Calculated properties

tetragonal AgGa2Sc in P4/mmm, #123 | HSE06 hybrid DFT | Debye temperature ΘD from the average sound velocity: 330.9 K
rhombohedral BaPbSSe in R3m, #160 | GGA-PBEsol | Debye temperature ΘD from the average sound velocity: 212.6 K
monoclinic As3Ga3NSb in Pm, #6 | GGA-PBEsol | Debye temperature ΘD from the average sound velocity: 256.1 K
tetragonal CuRuTi in I4mm, #107 | GGA-PBEsol | Debye temperature ΘD from the average sound velocity: 395.8 K
triclinic CaGaInS2Te2 in P1, #1 | GGA-PBEsol | Debye temperature ΘD from the average sound velocity: 182.4 K
Cu2HgGeSe2Te2 in Fmm2 | GGA-PBEsol | Debye temperature ΘD from the average sound velocity: 205.2 K
BaAl2SiSe6 in P1 | GGA-PBEsol | Debye temperature ΘD from the average sound velocity: 208.4 K
monoclinic Al4CdO8Zn in C2/m, #12 | HISS | Debye temperature ΘD from the average sound velocity: 719.9 K
rhombohedral CCuV2 in R3m, #160 | GGA-PBEsol | Debye temperature ΘD from the average sound velocity: 447.8 K
Rb4HIBr2 in P2/m | GGA-PBEsol | Debye temperature ΘD from the average sound velocity: 133.5 K
monoclinic Ba2CaO6Ta in C2/m, #12 | GGA-PBEsol | Debye temperature ΘD from the average sound velocity: 338.2 K
monoclinic Ag2Bi2Cs3Rb in Pm, #6 | LC-ωPBE | Debye temperature ΘD from the average sound velocity: 102.8 K
Y4AsSb3 in Cmmm | GGA-PBEsol | Debye temperature ΘD from the average sound velocity: 285.3 K
orthorhombic Al2BIn3Sb6 in Pmm2, #25 | SevenNet-0 (machine-learned potential) | Debye temperature ΘD from the average sound velocity: 163.3 K
monoclinic Hg3PbSe3Te in Cm, #8 | GGA-PBEsol | Debye temperature ΘD from the average sound velocity: 112.7 K
orthorhombic InO4Ta in Cmmm, #65 | GGA-PBEsol | Debye temperature ΘD from the average sound velocity: 453.4 K